model SiOCH: methylated a-SiO₂, 2.8 Si-CH₃ nm⁻², 1.4 OH nm⁻², NH3 adsorbed on a full inhibitor layer of (dimethylamino)trimethylsilane (bound by SiMe3(NMe2) + H* → SiC3H9* + C2H7N; 0.7 per nm²), 1.45 nm² cell by transition-state theory on r2SCAN+rVV10 (remark: this method missed its lab check on layers' densities and losses; one patch of a glass that a learned potential made; the slab may have a lower form) -> Arrhenius activation energy for molecular desorption (250 °C) 0.25 eV, log10 of the frequency factor for molecular desorption in s⁻¹ at 250 °C 14.1, log10[k_des,mol (s⁻¹)] at 150 °C 11.1, log10[k_des,mol (s⁻¹)] at 250 °C 11.7, log10[k_des,mol (s⁻¹)] at 350 °C 12.0, log10[k_des,mol (s⁻¹)] at 450 °C 12.3